rhombohedral InSbS2 [No. 160] ((0001) in-plane biaxial strain of +1.5%) was studied in LDA (remark: doubtful), where its effective mass of electrons equals 0.27 m0.